First-principles data

Compound, System, Method, Remark, ²H QCC (C_Q) [MHz], Asymmetry ηQ of the quadrupole coupling tensor
InGaZnO4 in the amorphous phase, "H atom (neighbours Ga at 1.83 Å (which has 5 O), In at 1.88 Å (4 O); nearest O at 2.54 and 2.57 Å) at interstitial H (charge -1; as H on metal; nearest metals Ga at 1.8 Å, In at 1.9 Å, Ga at 2.7 Å, Zn at 3.0 Å and In at 3.1 Å)", HSE06 on r²SCAN geometries, "such values missed their lab check, which had only other elements; a learned potential made the glass; usually not the lowest form at this charge", 0.058, 0.29